Calculated properties

1. trigonal intermetallic La6RhCo2(11-20) surface [P-31m, No. 162], t_film = 13.9 Å: GGA-PBEsol specific surface energy 0.94 J m-2
2. Ti3In [Pm-3m], (111) surface, 7.1 Å film: vdW-DF3-opt2 computed band gap E_g 0.00 eV
3. platinum iron oxide PtFeO2, slab model of the (11-20) surface, around 8 Å in thickness, indices relative to the ordered structure's axes, outermost Fe exchanged for Ni: vdW-DF2 work function φ 4.76 eV
4. InAlAsSb [Pmn21], (110) surface, 15.0 Å film: N12-SX computed band gap E_g 1.61 eV